DFT results

CaNi4C (space group P6/mmm) / r²SCAN / log moment slope with log volume: 8.69 / hydrostatic bulk modulus: 147 GPa
HfIrMnRu (space group F-43m) / r²SCAN / log moment slope with log volume: 0.31 / hydrostatic bulk modulus: 209 GPa